Calculated properties

Q: What does SG4 give for Si substituting for C (site 2 of 2) in Zr5C4N (C2/m) (1 in 12)?
A: The density of states within about 0.4 eV of the Fermi energy is 0.210 states/eV per atom.

Task: estimate the DFT-LDA result for an In-for-Au substitution in L12 AuCu3 (Pm-3m) (1 of 8 replaced).
Answer: density of states within about 0.4 eV of the Fermi energy 0.300 states/eV per atom

Task: estimate the DFT (PBEsol) result for a Sn-for-Sb substitution in La2Au4Ga3Sb (P-4m2) (1 of 4 replaced).
Answer: density of states within about 0.4 eV of the Fermi energy 0.498 states/eV per atom

Q: What does r²SCAN+D3(BJ)-ATM give for a Sr-for-K substitution in K2HfTaO6 (Fm-3m) (1 of 8 replaced)?
A: The density of states within about 0.4 eV of the Fermi energy is 0.421 states/eV per atom.

Task: estimate the HSE06 hybrid DFT result for a neutral Pd-on-Hf antisite (6-fold site) in Hf3Pt2PdZnIn2 (Cm) (supercell of 27 atoms) (remark: doubtful: a label or description may not fit the structure that was computed).
Answer: density of states within about 0.4 eV of the Fermi energy 0.394 states/eV per atom

Task: estimate the r2SCAN meta-GGA result for YCoBN (P4/nmm).
Answer: density of states within about 0.4 eV of the Fermi energy 0.313 states/eV per atom

Q: What does r2SCAN meta-GGA give for ordered Hf0.75Ti0.25Te2 (R-3m)?
A: The density of states within about 0.4 eV of the Fermi energy is 0.275 states/eV per atom.

Task: estimate the HISS result for a neutral Ti-site vacancy in Ti3Co2Al3 (P-62m) (supercell of 24 atoms).
Answer: density of states within about 0.4 eV of the Fermi energy 0.421 states/eV per atom

Task: estimate the BEEF-vdW result for Zr5C4O (C2/m).
Answer: density of states within about 0.4 eV of the Fermi energy 0.303 states/eV per atom

Task: estimate the DFT (PBEsol) result for a neutral Nb-on-Pd antisite (site 1 of 5) in NbPd14Al (P4/mmm) (supercell of 32 atoms).
Answer: density of states within about 0.4 eV of the Fermi energy 0.855 states/eV per atom

Q: What does r2SCAN meta-GGA give for a Sc-for-Ca substitution (next to 12 Au and 2 Ca) in Ca2Au3Bi (P6/mmm) (1 of 12 replaced) (remark: doubtful)?
A: The density of states within about 0.4 eV of the Fermi energy is 0.322 states/eV per atom.

Task: estimate the HSE06 hybrid DFT result for Zr2TiCo3Cu6 (Fmmm).
Answer: density of states within about 0.4 eV of the Fermi energy 0.256 states/eV per atom and alloy formation enthalpy from the I4/mmm parent compounds ZrCoCu2 and TiCoCu2 7.703 meV per atom

Q: What does r2SCAN meta-GGA give for a neutral Zn vacancy (site 1 of 2) in ZrPt5Zn4 (P4/mmm) (40-atom cell)?
A: The density of states within about 0.4 eV of the Fermi energy is 0.359 states/eV per atom.

Task: estimate the WC result for a neutral Sc-site vacancy (site 1 of 7) in ordered Sc7Hf0.5Ti0.5 (Amm2) (supercell of 32 atoms).
Answer: density of states within about 0.4 eV of the Fermi energy 1.671 states/eV per atom

Q: What does DFT (PBEsol) give for a Na-for-Ca substitution in CaLaAl2Si2 (P-3m1) (1 of 4 replaced)?
A: The density of states within about 0.4 eV of the Fermi energy is 0.447 states/eV per atom.

Task: estimate the r2SCAN meta-GGA result for O substituting for N (next to 5 Ti and 1 V) in Ti5VC3N3 (Pm) (1 in 6).
Answer: density of states within about 0.4 eV of the Fermi energy 0.361 states/eV per atom

Q: What does DFT (PBEsol) give for Ca3Cu3Ga6Sn2Si (C2)?
A: The density of states within about 0.4 eV of the Fermi energy is 0.232 states/eV per atom.

Task: estimate the r2SCAN meta-GGA result for W2Si10C11N (P1).
Answer: density of states within about 0.4 eV of the Fermi energy 0.395 states/eV per atom

Q: What does r2SCAN meta-GGA give for a Hg-for-Au substitution in YRhAuAg (Pmmm) (1 of 8 replaced) (remark: doubtful)?
A: The density of states within about 0.4 eV of the Fermi energy is 0.295 states/eV per atom.

Q: What does r²SCAN-L give for YNi2Al3 (P6/mmm)?
A: The density of states within about 0.4 eV of the Fermi energy is 0.460 states/eV per atom.

Q: What does HSE06 hybrid DFT give for C38-type MnAlGe?
A: The density of states within about 0.4 eV of the Fermi energy is 0.293 states/eV per atom, the near-EF spin polarization is -15.71 % and the largest local spin magnetic moment μ_spin is 3.865 μB.
Experiment gives MnAlGe (P4/nmm) an ordered moment of 1.7 μB (Cu2Sb type, for Mn, M(I) site).

Q: What does BEEF-vdW give for a neutral Te self-interstitial in Zr3TaSe7Te (Cm) (supercell of 36 atoms)?
A: The density of states within about 0.4 eV of the Fermi energy is 0.301 states/eV per atom.

Q: What does r²SCAN+D3(BJ)-ATM give for a Ga-for-Zn substitution (site 2 of 2) in CaAu6Zn6 (C2/m) (1 of 12 replaced)?
A: The density of states within about 0.4 eV of the Fermi energy is 0.273 states/eV per atom.

Task: estimate the DFT (PBEsol) result for Ti3AuH3 (Pm-3n).
Answer: density of states within about 0.4 eV of the Fermi energy 0.551 states/eV per atom